Calculated properties

ScNi2Au [P4/mmm]
functional: r2SCAN meta-GGA
ΔEf: -0.48 eV atom⁻¹

V4Ga2CN [P-3m1]
functional: r2SCAN meta-GGA
ΔEf: -0.72 eV atom⁻¹